DFT results

MACE-MPA-0 (machine-learned potential) gives Sc3PtCu2 [P4/mmm, no. 123] a VRH shear modulus G of 44.58 GPa, an isotropic Young's modulus in the Voigt–Reuss–Hill (VRH) scheme of 115.6 GPa, a C11 of 140.8 GPa, a C12 of 72.13 GPa, a C13 of 67.71 GPa and a C33 of 157.4 GPa.